DFT results

crystal & space group & method & bulk modulus [GPa] \\
\hline
Ti2Ni3Pd3 & C222, orthorhombic & HSE06 hybrid DFT & 196 \\
RbIrS2 & P-3m1, trigonal & DFT-LDA & 89 \\